DFT results

Q: What does HSE06 hybrid DFT give for SnPbSeTe (space group Pmn21)?
A: The calculated direct gap E_g,dir is 0.968 eV.

Q: What does r2SCAN meta-GGA give for Nb3Ru2Cu (space group P4/mmm)?
A: The product of resistivity and electron mean free path along the c direction is 11.12 10⁻¹⁶ Ω m².

Task: estimate the GFN1-xTB (tight binding) result for SnGeSi4 (space group P3m1).
Answer: average volume per atom 23.8 Å^3/atom

Task: estimate the optB86b-vdW result for Ti3Pd3GeSi2 (space group No. 189).
Answer: average volume per atom 15.1 Å^3/atom